CdSnZn₂Te₄ [I4̄], -0.75% strain applied along the [001] axis | HSE06 | volume: 34.3 Å³ per atom
HfPt₃S₈ [P3̄m1] | HSE06+D3(BJ) | volume: 18.1 Å³ per atom
Y3CuPd2In3 [P-6] | PBEsol | volume: 20.9 Å³ per atom
Ba₂AlTaO₆ [P4/mmm] | PBEsol | formation energy: -3.11 eV per atom